Relaxed structures from a DFT study of Pt(CH3)(cod) adsorbed on Pt(111)

They can include metastable forms and reference structures, such as a clean host or a free molecule. Learned potentials proposed many of the starting structures, and made any amorphous part.

A slab (C9H15Pt101), relaxed in rev-vdW-DF2 with the first 50 atoms held:
125
Lattice="13.9799 0 0 -6.99 12.107 0 0 0 25" pbc="T T F"
Pt 0 0 6
Pt 2.796 0 6
Pt 5.592 0 6
Pt 8.388 0 6
Pt 11.184 0 6
Pt -1.398 2.421 6
Pt 1.398 2.421 6
Pt 4.194 2.421 6
Pt 6.99 2.421 6
Pt 9.786 2.421 6
Pt -2.796 4.843 6
Pt 0 4.843 6
Pt 2.796 4.843 6
Pt 5.592 4.843 6
Pt 8.388 4.843 6
Pt -4.194 7.264 6
Pt -1.398 7.264 6
Pt 1.398 7.264 6
Pt 4.194 7.264 6
Pt 6.99 7.264 6
Pt -5.592 9.686 6
Pt -2.796 9.686 6
Pt 0 9.686 6
Pt 2.796 9.686 6
Pt 5.592 9.686 6
Pt 0 1.614 8.283
Pt 2.796 1.614 8.283
Pt 5.592 1.614 8.283
Pt 8.388 1.614 8.283
Pt 11.184 1.614 8.283
Pt -1.398 4.036 8.283
Pt 1.398 4.036 8.283
Pt 4.194 4.036 8.283
Pt 6.99 4.036 8.283
Pt 9.786 4.036 8.283
Pt -2.796 6.457 8.283
Pt 0 6.457 8.283
Pt 2.796 6.457 8.283
Pt 5.592 6.457 8.283
Pt 8.388 6.457 8.283
Pt -4.194 8.878 8.283
Pt -1.398 8.878 8.283
Pt 1.398 8.878 8.283
Pt 4.194 8.878 8.283
Pt 6.99 8.878 8.283
Pt -5.592 11.3 8.283
Pt -2.796 11.3 8.283
Pt 0 11.3 8.283
Pt 2.796 11.3 8.283
Pt 5.592 11.3 8.283
Pt 1.394 0.805 10.541
Pt 4.199 0.802 10.531
Pt 6.997 0.805 10.537
Pt -0.006 3.224 10.543
Pt 2.787 3.225 10.538
Pt 5.592 3.226 10.536
Pt 8.399 3.225 10.542
Pt 11.19 3.225 10.543
Pt 4.195 5.646 10.537
Pt 6.996 5.646 10.54
Pt 9.794 5.65 10.543
Pt -1.389 5.659 10.541
Pt 1.398 5.657 10.534
Pt -2.786 8.073 10.544
Pt 2.804 8.078 10.55
Pt 5.601 8.07 10.538
Pt 8.396 8.071 10.542
Pt -4.174 10.492 10.539
Pt 7.003 10.497 10.536
Pt 9.786 0.796 10.562
Pt 12.569 0.797 10.558
Pt 0.01 8.097 10.588
Pt -1.367 10.477 10.589
Pt 1.383 10.478 10.589
Pt 4.196 10.5 10.55
Pt 2.791 0.003 12.835
Pt 5.575 0.023 12.809
Pt 8.37 0.016 12.842
Pt 13.975 0 12.843
Pt 1.393 2.418 12.836
Pt 4.186 2.432 12.829
Pt 6.99 2.438 12.826
Pt 9.791 2.437 12.846
Pt 12.578 2.412 12.843
Pt -2.787 4.84 12.835
Pt 0.004 4.837 12.833
Pt 2.8 4.833 12.832
Pt 5.6 4.842 12.834
Pt 8.397 4.847 12.837
Pt 1.413 7.246 12.827
Pt 4.215 7.244 12.833
Pt -4.18 7.264 12.836
Pt -1.389 7.26 12.834
Pt 7.008 7.255 12.835
Pt 2.856 9.65 12.835
Pt -5.577 9.687 12.834
Pt -2.796 9.69 12.841
Pt 5.638 9.677 12.82
Pt 11.178 0.004 12.921
Pt -0.004 9.69 13.129
H 6.213 0.354 15.025
Pt 2.428 10.952 15.011
C -0.039 9.507 15.245
H 1.816 8.433 15.336
H -0.552 8.523 15.294
H 4.356 9.231 15.644
H -1.913 10.508 15.602
H 8.294 1.224 15.701
H 4.965 10.927 15.664
C 1.348 9.322 15.789
C 4.163 10.253 15.996
C -0.882 10.533 15.991
C -0.412 11.997 15.967
C 8.04 0.234 16.098
H 6.048 0.443 16.77
H -0.953 10.176 17.036
C 1.956 11.773 17.013
H 4.066 10.279 17.086
H 9.811 0.275 17.29
C 1.505 9.283 17.313
H 2.441 8.75 17.529
H 0.695 8.663 17.739
C 1.55 10.673 17.979
H 0.569 10.934 18.41
H 2.255 10.652 18.821

A slab (C9H15Pt101), relaxed in rev-vdW-DF2 with the first 50 atoms held:
125
Lattice="13.9799 0 0 -6.99 12.107 0 0 0 25" pbc="T T F"
Pt 0 0 6
Pt 2.796 0 6
Pt 5.592 0 6
Pt 8.388 0 6
Pt 11.184 0 6
Pt -1.398 2.421 6
Pt 1.398 2.421 6
Pt 4.194 2.421 6
Pt 6.99 2.421 6
Pt 9.786 2.421 6
Pt -2.796 4.843 6
Pt 0 4.843 6
Pt 2.796 4.843 6
Pt 5.592 4.843 6
Pt 8.388 4.843 6
Pt -4.194 7.264 6
Pt -1.398 7.264 6
Pt 1.398 7.264 6
Pt 4.194 7.264 6
Pt 6.99 7.264 6
Pt -5.592 9.686 6
Pt -2.796 9.686 6
Pt 0 9.686 6
Pt 2.796 9.686 6
Pt 5.592 9.686 6
Pt 0 1.614 8.283
Pt 2.796 1.614 8.283
Pt 5.592 1.614 8.283
Pt 8.388 1.614 8.283
Pt 11.184 1.614 8.283
Pt -1.398 4.036 8.283
Pt 1.398 4.036 8.283
Pt 4.194 4.036 8.283
Pt 6.99 4.036 8.283
Pt 9.786 4.036 8.283
Pt -2.796 6.457 8.283
Pt 0 6.457 8.283
Pt 2.796 6.457 8.283
Pt 5.592 6.457 8.283
Pt 8.388 6.457 8.283
Pt -4.194 8.878 8.283
Pt -1.398 8.878 8.283
Pt 1.398 8.878 8.283
Pt 4.194 8.878 8.283
Pt 6.99 8.878 8.283
Pt -5.592 11.3 8.283
Pt -2.796 11.3 8.283
Pt 0 11.3 8.283
Pt 2.796 11.3 8.283
Pt 5.592 11.3 8.283
Pt 1.384 0.797 10.534
Pt 4.194 0.8 10.528
Pt 6.998 0.805 10.537
Pt 9.781 0.798 10.538
Pt 12.568 0.802 10.541
Pt -0.009 3.224 10.533
Pt 2.792 3.21 10.532
Pt 5.594 3.228 10.539
Pt 8.395 3.229 10.541
Pt 11.19 3.239 10.539
Pt 1.401 5.631 10.509
Pt 4.195 5.649 10.54
Pt 6.994 5.651 10.541
Pt 9.799 5.653 10.542
Pt 2.792 8.08 10.542
Pt 5.594 8.074 10.541
Pt 8.403 8.066 10.539
Pt -4.185 10.483 10.524
Pt 4.177 10.489 10.543
Pt 6.984 10.489 10.537
Pt -1.383 5.688 10.583
Pt -2.762 8.059 10.597
Pt -0.018 8.098 10.631
Pt -1.374 10.486 10.581
Pt 1.372 10.469 10.606
Pt 1.403 7.149 12.738
Pt 2.772 0.016 12.825
Pt 8.383 0.023 12.837
Pt 11.177 0 12.84
Pt 5.566 0.06 12.811
Pt 1.39 2.398 12.834
Pt 4.189 2.434 12.832
Pt 6.995 2.439 12.835
Pt 9.788 2.425 12.832
Pt 12.573 2.408 12.837
Pt -2.791 4.84 12.833
Pt -0.002 4.784 12.829
Pt 2.812 4.798 12.826
Pt 5.602 4.843 12.836
Pt 8.397 4.85 12.833
Pt -4.187 7.261 12.839
Pt 4.203 7.253 12.834
Pt 6.988 7.264 12.835
Pt -2.842 9.714 12.798
Pt 5.582 9.684 12.834
Pt 8.364 9.683 12.827
Pt 6.975 12.1 12.836
Pt 2.803 9.718 12.88
Pt -1.337 7.251 13.112
Pt -0.079 9.752 13.177
H -2.653 10.055 14.894
Pt 1.63 8.462 14.958
C -1.176 7.188 15.233
H -0.57 11.268 15.171
H -1.587 6.164 15.347
C -0.541 10.168 15.279
H -3.173 7.922 15.487
H 0.659 6.151 15.671
C -1.923 9.669 15.653
H 4.073 8.265 15.801
C 0.214 7.142 15.851
C -2.163 8.165 15.856
C 0.602 9.778 16.177
C 3.135 7.921 16.262
H 1.305 10.618 16.293
H 3.152 6.826 16.367
H -2.23 10.214 16.569
H -2.194 7.948 16.94
H 3.007 8.398 17.245
C 0.256 7.535 17.335
C 0.287 9.07 17.506
H 1.167 7.101 17.767
H -0.589 7.078 17.88
H -0.66 9.453 17.921
H 1.066 9.342 18.232

A slab (C9H15Pt101), relaxed in rev-vdW-DF2 with the first 50 atoms held:
125
Lattice="13.9799 0 0 -6.99 12.107 0 0 0 25" pbc="T T F"
Pt 0 0 6
Pt 2.796 0 6
Pt 5.592 0 6
Pt 8.388 0 6
Pt 11.184 0 6
Pt -1.398 2.421 6
Pt 1.398 2.421 6
Pt 4.194 2.421 6
Pt 6.99 2.421 6
Pt 9.786 2.421 6
Pt -2.796 4.843 6
Pt 0 4.843 6
Pt 2.796 4.843 6
Pt 5.592 4.843 6
Pt 8.388 4.843 6
Pt -4.194 7.264 6
Pt -1.398 7.264 6
Pt 1.398 7.264 6
Pt 4.194 7.264 6
Pt 6.99 7.264 6
Pt -5.592 9.686 6
Pt -2.796 9.686 6
Pt 0 9.686 6
Pt 2.796 9.686 6
Pt 5.592 9.686 6
Pt 0 1.614 8.283
Pt 2.796 1.614 8.283
Pt 5.592 1.614 8.283
Pt 8.388 1.614 8.283
Pt 11.184 1.614 8.283
Pt -1.398 4.036 8.283
Pt 1.398 4.036 8.283
Pt 4.194 4.036 8.283
Pt 6.99 4.036 8.283
Pt 9.786 4.036 8.283
Pt -2.796 6.457 8.283
Pt 0 6.457 8.283
Pt 2.796 6.457 8.283
Pt 5.592 6.457 8.283
Pt 8.388 6.457 8.283
Pt -4.194 8.878 8.283
Pt -1.398 8.878 8.283
Pt 1.398 8.878 8.283
Pt 4.194 8.878 8.283
Pt 6.99 8.878 8.283
Pt -5.592 11.3 8.283
Pt -2.796 11.3 8.283
Pt 0 11.3 8.283
Pt 2.796 11.3 8.283
Pt 5.592 11.3 8.283
Pt 1.398 0.809 10.541
Pt 4.194 0.806 10.536
Pt 12.585 0.802 10.541
Pt 0 3.227 10.539
Pt 2.807 3.227 10.54
Pt -1.393 5.642 10.539
Pt 1.404 5.647 10.543
Pt 4.201 5.639 10.542
Pt 6.988 5.648 10.541
Pt 9.788 5.647 10.54
Pt -2.789 8.063 10.541
Pt 0.009 8.072 10.538
Pt 2.794 8.075 10.541
Pt 5.59 8.066 10.541
Pt 8.391 8.069 10.544
Pt -4.191 10.489 10.543
Pt -1.394 10.486 10.536
Pt 4.198 10.486 10.542
Pt 6.995 10.488 10.544
Pt 7.002 0.807 10.568
Pt 9.79 0.803 10.564
Pt 5.619 3.211 10.576
Pt 8.391 3.224 10.561
Pt 11.174 3.218 10.552
Pt 1.403 10.518 10.576
Pt -1.39 2.418 12.831
Pt 1.401 2.419 12.834
Pt 4.189 2.421 12.843
Pt -2.788 4.84 12.831
Pt 0.005 4.838 12.838
Pt 2.795 4.839 12.84
Pt 8.389 4.868 12.823
Pt -4.186 7.265 12.837
Pt -1.39 7.255 12.835
Pt 1.401 7.254 12.838
Pt 4.194 7.256 12.834
Pt 6.991 7.266 12.838
Pt -5.588 9.679 12.841
Pt -2.797 9.672 12.834
Pt 0.006 9.671 12.835
Pt 2.806 9.666 12.848
Pt 5.601 9.673 12.839
Pt -6.98 12.1 12.837
Pt -4.2 12.101 12.833
Pt -1.418 12.087 12.804
Pt 4.221 12.082 12.83
Pt 6.969 2.437 12.918
Pt 9.802 2.424 12.877
Pt 5.586 4.848 12.851
Pt 1.412 12.072 12.93
Pt 8.328 1.597 14.991
H 8.762 4.308 15.163
H -0.509 11.772 15.223
H 10.733 0.272 15.319
H 11.715 2.424 15.297
H 5.725 1.266 15.594
C 6.581 0.607 15.781
C 10.295 1.019 15.997
C 8.931 3.575 15.966
H 10.886 4.395 16.14
C 11.126 2.252 16.216
H 6.826 3.488 16.283
C 10.328 3.535 16.542
C 7.79 3.085 16.611
H 1.936 11.669 16.72
H 6.682 0.389 16.849
C 9.241 0.605 16.817
H 11.863 2.046 17.016
H 10.261 3.68 17.633
C 7.815 2.431 17.969
C 8.879 1.317 18.112
H 6.817 2.023 18.178
H 9.802 1.734 18.542
H 7.985 3.211 18.734
H 8.518 0.571 18.834

A slab (C9H15Pt101), relaxed in rev-vdW-DF2 with the first 50 atoms held:
125
Lattice="13.9799 0 0 -6.99 12.107 0 0 0 25" pbc="T T F"
Pt 0 0 6
Pt 2.796 0 6
Pt 5.592 0 6
Pt 8.388 0 6
Pt 11.184 0 6
Pt -1.398 2.421 6
Pt 1.398 2.421 6
Pt 4.194 2.421 6
Pt 6.99 2.421 6
Pt 9.786 2.421 6
Pt -2.796 4.843 6
Pt 0 4.843 6
Pt 2.796 4.843 6
Pt 5.592 4.843 6
Pt 8.388 4.843 6
Pt -4.194 7.264 6
Pt -1.398 7.264 6
Pt 1.398 7.264 6
Pt 4.194 7.264 6
Pt 6.99 7.264 6
Pt -5.592 9.686 6
Pt -2.796 9.686 6
Pt 0 9.686 6
Pt 2.796 9.686 6
Pt 5.592 9.686 6
Pt 0 1.614 8.283
Pt 2.796 1.614 8.283
Pt 5.592 1.614 8.283
Pt 8.388 1.614 8.283
Pt 11.184 1.614 8.283
Pt -1.398 4.036 8.283
Pt 1.398 4.036 8.283
Pt 4.194 4.036 8.283
Pt 6.99 4.036 8.283
Pt 9.786 4.036 8.283
Pt -2.796 6.457 8.283
Pt 0 6.457 8.283
Pt 2.796 6.457 8.283
Pt 5.592 6.457 8.283
Pt 8.388 6.457 8.283
Pt -4.194 8.878 8.283
Pt -1.398 8.878 8.283
Pt 1.398 8.878 8.283
Pt 4.194 8.878 8.283
Pt 6.99 8.878 8.283
Pt -5.592 11.3 8.283
Pt -2.796 11.3 8.283
Pt 0 11.3 8.283
Pt 2.796 11.3 8.283
Pt 5.592 11.3 8.283
Pt 1.408 0.795 10.541
Pt 6.998 0.797 10.54
Pt 9.795 0.803 10.54
Pt 2.807 3.217 10.543
Pt 5.594 3.216 10.55
Pt 8.397 3.221 10.536
Pt 4.19 5.641 10.537
Pt 6.99 5.642 10.536
Pt 9.793 5.64 10.526
Pt -2.79 8.059 10.539
Pt 0.004 8.055 10.544
Pt 2.793 8.054 10.541
Pt 5.592 8.065 10.538
Pt 8.391 8.065 10.536
Pt -1.391 10.48 10.54
Pt 1.406 10.481 10.543
Pt 4.202 10.494 10.54
Pt 6.991 10.493 10.539
Pt 4.199 0.797 10.557
Pt 12.593 0.834 10.582
Pt -0.001 3.225 10.561
Pt 11.207 3.214 10.569
Pt -1.38 5.631 10.567
Pt 1.376 5.617 10.589
Pt -4.188 10.494 10.561
Pt 1.422 2.391 12.807
Pt 7.008 2.403 12.832
Pt 9.793 2.408 12.833
Pt 2.817 4.834 12.83
Pt 5.609 4.829 12.832
Pt 8.386 4.83 12.831
Pt 11.152 4.852 12.805
Pt -1.393 7.245 12.839
Pt 1.402 7.246 12.841
Pt 4.198 7.247 12.834
Pt 6.991 7.247 12.833
Pt 9.785 7.252 12.834
Pt 8.391 9.647 12.838
Pt -2.78 9.655 12.84
Pt 0.016 9.657 12.836
Pt 2.807 9.666 12.835
Pt 5.59 9.661 12.834
Pt -1.364 12.068 12.829
Pt 1.418 12.088 12.835
Pt 4.2 12.095 12.833
Pt 6.995 12.065 12.824
Pt 4.245 2.399 12.871
Pt -4.179 12.049 12.888
Pt -1.359 2.42 13.012
Pt -0.004 4.796 13.012
H 0.051 0.326 14.906
Pt 2.891 1.723 15.004
C -1.164 3.031 15.049
H 1.904 4.146 15.083
C -0.279 4.25 15.068
H 11.781 3.401 15.152
H -0.91 5.117 15.33
H 5.034 0.307 15.449
C 1.069 4.374 15.775
H 11.963 1.297 15.87
C 0.015 0.757 15.952
C 12.915 1.838 16.004
H 1.189 5.445 16.005
C 4.494 1.02 16.091
H 5.135 1.886 16.317
C 1.413 0.998 16.43
H 6.625 12.01 16.543
H 1.893 0.075 16.778
C 1.992 2.199 16.918
H 4.169 0.523 17.017
H -1.109 2.246 17.032
C 1.347 3.57 17.062
H 2.796 2.046 17.646
H 2.054 4.176 17.648
H 0.44 3.49 17.685
